When ScCdInO4 (R3m) is calculated with LDA, the heat of formation is -2.3 eV atom⁻¹.

We ran PBE on BeAl2Ni3 (P-3m1) and found that its heat of formation is -0.5 eV atom⁻¹.

When GaAlTeO$_6$ (P-42$_1$m) is calculated with SevenNet-l3i5 (machine-learned potential), the heat of formation is -1.8 eV atom⁻¹.

We ran PBEsol on Ti2TaNbCo12 (I4/mmm) and found that its heat of formation is -0.3 eV atom⁻¹.